Simulation summary

Task: estimate the r2SCAN meta-GGA result for Al₈Hf₃Nb (R3m).
Answer: mean net atomic charge of Hf from Bader analysis 0.92 e, mean net atomic charge of Nb from Bader analysis 0.15 e and mean net atomic charge of Al from Bader analysis -0.37 e

Q: What does r2SCAN meta-GGA give for IrLa₂Rh (Amm2)?
A: The formation enthalpy is -0.76 eV atom⁻¹.

Task: estimate the r²SCAN+rVV10 result for AgOF2 (C2).
Answer: magnetic moment 0.00 μB/atom

Q: What does r²SCAN+rVV10 give for SrYAgSe3 (P21/m)?
A: The hull distance is 0.0 meV atom⁻¹, the cohesive energy (E_coh) is 4.69 eV atom⁻¹ and the crystal density is 5.56 g/cm³.

Task: estimate the r²SCAN+U shifted to the HSE06 gap result for CrNa₃O₈Sc₃ (R-3m).
Answer: theoretical offset of the absorption onset above the band gap 0.05 eV, absorption threshold for vertical transitions at α = 10 μm⁻¹ 4.08 eV, α_direct at λ = 589 nm 0.00 per μm and η_max of an ideal 0.5 μm thick solar cell (direct transitions only) 4.6 %

Q: What does r2SCAN meta-GGA give for AlGaSc (P-6m2)?
A: The reflectivity for light of wavelength 450 nm is 54 %, the reflectivity for light of wavelength 550 nm is 49 %, the reflectivity for light of wavelength 633 nm is 55 % and the reflectivity for light of wavelength 650 nm is 56 %.

Q: What does r²SCAN+rVV10 give for AgCl₄Hg (P2₁/c)?
A: The hole effective mass along b is 0.77 m_e and the c-axis hole mass m_h,c is 44 m_e.

Task: estimate the r2SCAN meta-GGA result for N₆NbTaTh₂ (P2₁/c).
Answer: theoretical SOC-corrected minimum direct gap 0.73 eV

Task: estimate the r²SCAN+U result for MnH2Se2O8 (P21/c).
Answer: AFM–PM transition temperature T_N 18 K, MFA critical temperature T_c 29 K, Weiss temperature θ_W -36 K, magnon bandwidth 3.2 meV, maximum magnon velocity v_max 2.1 km/s and minimum spin-wave velocity 0.82 km/s

Q: What does r2SCAN meta-GGA give for NiRh₄TiZn₂ (P4/mmm)?
A: The unscreened plasma energy of the conduction electrons is 3.03 eV, the minimum unscreened ħω_p over polarizations is 2.61 eV, the lowest bulk plasmon energy is 13.50 eV, the percentage of solar radiation absorbed by an opaque slab is 39 %, the visible light transmission (VLT) through a 10 nm film is 14 % and the spectral width of the hyperbolic regime is 0.00 eV.

Q: What does r²SCAN shifted to the HSE06 gap give for Sn(SO4)2 (P21/c)?
A: The zero-frequency electronic refractive index is 1.65, the electronic dielectric constant is 2.71, the 589 nm refractive index is 1.66, the long-wavelength birefringence is 0.008, the birefringence Δn at 589 nm is 0.008 and the Abbe number (ν_d) is 58.

Task: estimate the r2SCAN meta-GGA result for Rh9Ir2Cu (P4/mmm).
Answer: Rh 4d PDOS per atom integrated over occupied states 8.2, mean energy of the filled rhodium 4d states measured from the Fermi level -3.12 eV, Ir 5d PDOS per atom integrated over occupied states 7.8, mean energy of the filled iridium 5d states measured from the Fermi level -3.72 eV, Cu 3d PDOS per atom integrated over occupied states 9.7 and mean energy of the filled copper 3d states measured from the Fermi level -2.72 eV